At the r2SCAN meta-GGA level, the (101) surface of TmVO4 in I41/amd (ending in Tm over 2 O) (remark: 4f levels left out) shows a computed surface band gap of 3.09 eV.
At the r2SCAN meta-GGA level, a (110)-oriented monoclinic Ga₂Ca₃P₄ surface in C2/c, #15 (outermost layer P, subsurface Ga) shows a computed surface band gap of 1.31 eV.